First-principles data

A Cl atom (bonded to Hf) of intact adsorbed HfCl4 on clean monoclinic HfO₂(001) surface (adsorbed at a surface density of 0.95 × 10¹⁴ per cm²) was studied in HSE06 ΔSCF on r2SCAN+rVV10 geometries (remark: not checked against measurements; the surface is metastable, as it has a lower form; partly dissociated, with a bond stretched by over 18%; a bond of the surface opens), where its Cl 2p3/2 core-electron binding energy shift (ΔCEBE) relative to Cl bound to Hf in an isolated HfCl₄ molecule equals -2.39 eV.